r²SCAN predicts that the (100) face of TlCuF6 (thallium copper fluoride) (space group #225) has an E_vac − EF of 9.18 eV.

Measurements on Bi2Se3 (phase not stated) find a band gap of 0.3 eV (direct). G0W0 with spin-orbit coupling gives Bi2Se3 (bismuth selenide) (space group #11) a calculated bandgap energy of 0.82 eV.

HSE06 predicts that AlSCl7 (space group #7) has a calculated smallest direct band-gap energy Eg,dir of 4.06 eV.

r²SCAN+U gives AlVO3 (aluminum vanadium oxide) (space group #148) a volume of 9.3 A^3/atom.

r²SCAN predicts that Nb6WBi (space group Pm-3) has a modulus of rigidity of 78.5 GPa and an elastic modulus (E) of 206 GPa.

derived from diffusion Monte Carlo on cohesion (with LDA's fixed nodes) and from the RPA on formation and cohesion (on r²SCAN's orbitals) gives MgAs2O6 (space group #162) a cohesive energy missed by the RPA of 0.20 eV/atom.

r²SCAN predicts that CoGeS3 (space group #20) has a calculated bandgap energy of 1.13 eV.

r²SCANh gives Ba2SnTcO6 (space group P4/mmm) a calculated smallest direct band-gap energy Eg,dir of 1.63 eV, a theoretical density of 7.22 g/cc and a formation energy with respect to competing phases of 7 meV atom⁻¹.

r²SCAN+U predicts that Ca2VO4 (space group Pbca) has an E_form of -3.03 eV/atom.

r²SCAN+rVV10 predicts that intermetallic Hg2Sn (space group #225) has a theoretical density of 10.49 g/cc, a formation energy with respect to competing phases of 125 meV atom⁻¹, a cohesive energy (E_coh) of 1.53 eV/atom and a N(EF) of 0.36 per eV per atom.

r²SCAN predicts that TaMo4C (space group P4/nmm) has a theoretical density of 11.25 g/cc, a formation energy with respect to competing phases of -10 meV atom⁻¹, a cohesive energy (E_coh) of 6.59 eV/atom and a N(EF) of 0.42 per eV per atom.

r²SCAN+rVV10 gives Sn2GeO6 (space group #162) a net magnetic moment μ of 0.00 μ_B/atom.